Calculated properties

compound & case & method & remark & result \\
\hline
beta-Si$_{3}$N$_{4}$ (0001) with 6.0 OH and 6.0 NH groups per nm² & bis(ethylcyclopentadienyl)ruthenium adsorbed on a full inhibitor layer of (dimethylamino)trimethylsilane (bound by SiMe3(NMe2) + H* → SiC3H9* + C2H7N; 2.0 per nm²), 1.50 nm² cell & transition-state theory on optB88-vdW//r²SCAN+rVV10 & not checked against measurements; the slab has a lower form; with estimated vibrations & log10 of the rate constant of molecular desorption in s⁻¹ (150 °C) 9.4; log10 of the rate constant of molecular desorption in s⁻¹ (250 °C) 11.1; log10 of the rate constant of molecular desorption in s⁻¹ (350 °C) 12.3 \\
amorphous SiO2 with 4.1 OH per nm² & bis(ethylcyclopentadienyl)ruthenium adsorbed on a full inhibitor layer of pivalic acid (bound by tBuCOOH + OH* → C5H9O2* + H2O; 2.8 per nm²), 1.45 nm² cell & transition-state theory on rev-vdW-DF2//r²SCAN+rVV10 & not checked against measurements; one patch of a glass that a learned potential made; the slab has a lower form; with estimated vibrations & log10 of the rate constant of molecular desorption in s⁻¹ (150 °C) 12.8 \\
amorphous InGaZnO$_{4}$ surface bearing 6.9 OH groups per nm² & tetrakis(dimethylamido)hafnium adsorbed on a full inhibitor layer of (dimethylamino)trimethylsilane (bound by SiMe3(NMe2) + H* → SiC3H9* + C2H7N; 3.4 per nm²), 1.16 nm² cell & transition-state theory on optB88-vdW//r²SCAN+rVV10 & not checked against measurements; one patch of a glass that a learned potential made; the slab has a lower form; with estimated vibrations & log10 of the rate constant of molecular desorption in s⁻¹ (150 °C) 10.1; log10 of the rate constant of molecular desorption in s⁻¹ (250 °C) 11.9; log10 of the rate constant of molecular desorption in s⁻¹ (350 °C) 13.0 \\
bare TiN(100) & tricarbonyl(1,3-cyclohexadiene)ruthenium adsorbed on a full inhibitor layer of butanal (bound by butanal → C4H7O* + ½ H2; 5.6 per nm²), less one molecule per cell,, 1.78 nm² cell & transition-state theory on optB88-vdW//r²SCAN+rVV10 & not checked against measurements; its electronic state is in doubt; with estimated vibrations & log10 of the rate constant of molecular desorption in s⁻¹ (150 °C) 10.3; log10 of the rate constant of molecular desorption in s⁻¹ (250 °C) 11.8; log10 of the rate constant of molecular desorption in s⁻¹ (350 °C) 12.8 \\
clean Ru(0001) & (cyclopentadienyl)trimethoxohafnium adsorbed on a full inhibitor layer of (dimethylamino)trimethylsilane (bound by SiMe3(NMe2) → SiC5H14N* + ½ H2; 1.9 per nm²), 1.57 nm² cell & transition-state theory on optB88-vdW//r²SCAN+rVV10 & not checked against measurements; with estimated vibrations & log10 of the rate constant of molecular desorption in s⁻¹ (150 °C) 11.1; log10 of the rate constant of molecular desorption in s⁻¹ (250 °C) 12.5 \\
amorphous HfO$_{2}$ surface bearing 6.7 OH groups per nm² & tricarbonyl(trimethylenemethane)ruthenium adsorbed on a full inhibitor layer of acetic acid (bound by AcOH + OH* → C2H3O2* + H2O; 6.7 per nm²), less one molecule per cell,, 1.19 nm² cell & transition-state theory on ωB97M-V//r²SCAN+rVV10 & not checked against measurements; one patch of a glass that a learned potential made; with estimated vibrations & log10 of the rate constant of molecular desorption in s⁻¹ (150 °C) 12.2 \\
Si(100)-(2×1), with one H on each dimer atom & tricarbonyl(trimethylenemethane)ruthenium adsorbed on a full inhibitor layer of butylphosphonic acid (bound by BuPO3H2 + H* → PC4H10O3* + H2; 5.1 per nm²), 1.18 nm² cell & transition-state theory on HSE06-D3(BJ)//r²SCAN+rVV10 & not checked against measurements; with estimated vibrations & log10 of the rate constant of molecular desorption in s⁻¹ (150 °C) 12.5 \\
amorphous Al$_{2}$O$_{3}$ surface bearing 7.2 OH groups per nm² & H2 adsorbed on a full inhibitor layer of HCOOH (bound by HCOOH + OH* → CHO2* + H2O; 4.5 per nm²), 1.11 nm² cell & transition-state theory on rev-vdW-DF2//r²SCAN+rVV10 & r2SCAN+rVV10 missed its lab check on layers' densities and losses; one patch of a glass that a learned potential made; the slab has a lower form & log10 of the rate constant of molecular desorption in s⁻¹ (150 °C) 12.9; log10 of the rate constant of molecular desorption in s⁻¹ (250 °C) 12.9; log10 of the rate constant of molecular desorption in s⁻¹ (350 °C) 12.9; log10 of the rate constant of molecular desorption in s⁻¹ (450 °C) 12.9 \\
clean Cu(111) & (diisopropylamino)silane adsorbed on a full inhibitor layer of aniline (bound by aniline → C6H6N* + ½ H2; 5.4 per nm²), less one molecule per cell,, 1.48 nm² cell & transition-state theory on optB88-vdW//r²SCAN+rVV10 & not checked against measurements; with estimated vibrations & log10 of the rate constant of molecular desorption in s⁻¹ (150 °C) 12.2 \\
wurtzite CoO(0001) with 5.7 bridging OH per nm² (a model of cobalt's native oxide) & inhibitor layer of pyridine (bound by pyridine → pyridine*), 1.40 nm² cell, 0.7 molecules per nm² & transition-state theory on HSE06-D3(BJ)//r²SCAN+rVV10 & r2SCAN+rVV10 missed its lab check on layers' densities and losses; this layer may not form & log10 of the rate constant of molecular desorption in s⁻¹ (150 °C) 7.6; log10 of the rate constant of molecular desorption in s⁻¹ (250 °C) 9.4; log10 of the rate constant of molecular desorption in s⁻¹ (350 °C) 10.6; log10 of the rate constant of molecular desorption in s⁻¹ (450 °C) 11.4 \\
hydroxylated m-ZrO$_{2}$(-111) with 4.5 bridging OH/nm² & tricarbonyl(trimethylenemethane)ruthenium adsorbed on a full inhibitor layer of (dimethylamino)trimethylsilane (bound by SiMe3(NMe2) + H* → SiC3H9* + C2H7N; 3.0 per nm²), 1.33 nm² cell & transition-state theory on ωB97M-V//r²SCAN+rVV10 & not checked against measurements; with estimated vibrations & log10 of the rate constant of molecular desorption in s⁻¹ (150 °C) 12.9 \\
clean W(110) & tetrakis(dimethylamido)hafnium adsorbed on a full inhibitor layer of methanesulfonic acid (bound by MeSO3H → CH3SO3* + ½ H2; 6.1 per nm²), less one molecule per cell,, 1.48 nm² cell & transition-state theory on rev-vdW-DF2//r²SCAN+rVV10 & not checked against measurements; its electronic state is in doubt; with estimated vibrations & log10 of the rate constant of molecular desorption in s⁻¹ (150 °C) 12.6 \\
Ge(100)-(2×1):H with one H per dimer atom & BCl3 adsorbed, 1.28 nm² cell & transition-state theory on HSE06-D3(BJ)//r²SCAN+rVV10 & not checked against measurements & log10 of the rate constant of molecular desorption in s⁻¹ (150 °C) 12.4 \\
AlN(0001) with 75% of the surface Al atoms bearing NH$_{2}$ and 25% bearing NH$_{3}$ & tetrakis(dimethylamido)hafnium adsorbed, 1.00 nm² cell & transition-state theory on optB88-vdW//r²SCAN+rVV10 & not checked against measurements; the polar slab has an unscreened field & log10 of the rate constant of molecular desorption in s⁻¹ (150 °C) 9.5; log10 of the rate constant of molecular desorption in s⁻¹ (250 °C) 11.5; log10 of the rate constant of molecular desorption in s⁻¹ (350 °C) 12.8 \\
amorphous MoO3 with 4.1 OH per nm² (a model of molybdenum's native oxide), carrying the product of Mo(CO)6 → Mo(CO)5* + CO & H2 adsorbed, 1.46 nm² cell & transition-state theory on optB88-vdW//r²SCAN+rVV10 & not checked against measurements; one patch of a glass that a learned potential made; the precursor's own reaction is doubtful & log10 of the rate constant of molecular desorption in s⁻¹ (150 °C) 12.7; log10 of the rate constant of molecular desorption in s⁻¹ (250 °C) 12.8; log10 of the rate constant of molecular desorption in s⁻¹ (350 °C) 12.9; log10 of the rate constant of molecular desorption in s⁻¹ (450 °C) 12.9 \\
clean Co(0001) & bis(ethylcyclopentadienyl)ruthenium adsorbed on a full inhibitor layer of acetic acid (bound by AcOH → C2H3O2* + ½ H2; 6.8 per nm²), less one molecule per cell,, 1.47 nm² cell & transition-state theory on optB88-vdW//r²SCAN+rVV10 & not checked against measurements; with estimated vibrations & log10 of the rate constant of molecular desorption in s⁻¹ (150 °C) 6.4; log10 of the rate constant of molecular desorption in s⁻¹ (250 °C) 8.7; log10 of the rate constant of molecular desorption in s⁻¹ (350 °C) 10.2 \\
bare Mo(110) & tricarbonyl(cycloheptatriene)molybdenum adsorbed on a full inhibitor layer of ethanol (bound by EtOH → C2H5O* + ½ H2; 5.9 per nm²), 1.54 nm² cell & transition-state theory on r²SCAN+rVV10 & not checked against measurements; it binds more strongly between the inhibitors; with estimated vibrations & log10 of the rate constant of molecular desorption in s⁻¹ (150 °C) 12.5 \\
Cu$_{2}$O(100) with 5.6 bridging OH/nm² (model of native copper oxide) & tricarbonyl(trimethylenemethane)ruthenium adsorbed on a full inhibitor layer of aniline (bound by aniline + OH* → C6H6N* + H2O; 4.2 per nm²), 1.43 nm² cell & transition-state theory on HSE06-D3(BJ)//r²SCAN+rVV10 & not checked against measurements; with estimated vibrations & log10 of the rate constant of molecular desorption in s⁻¹ (150 °C) 12.5 \\